Simulation summary

| crystal | symmetry | system | method | calculated electronic band gap [eV] |
|---|---|---|---|---|
| Ta2NbW3(010) surface | Cmmm, no. 65 | 6.8 Å slab | DFT-r2SCAN | 0.00 |